Computed values

We ran r2SCAN+rVV10//rev-vdW-DF2 on Ir(MeCp) adsorbed on Ir(111) precovered with 3.7 N per nm² (supercell area of 1.61 nm²) (remark: the same calculation in rev-vdW-DF2 missed its lab check on clean surfaces) and found that its ΔE_f (vs. Ir(s), CH4(g), H2(g)) is 5.85 eV.